Simulation summary

diamond cubic Si, complex of a substitutional S atom and an O interstitial, charge 0, Cs symmetry, local vibrational mode: the highest of 2, an asymmetric Si-O-Si stretch by RPBE at r2SCAN's lattice → harmonic frequency calculated in the 64-atom host supercell with one k-point 895 1/cm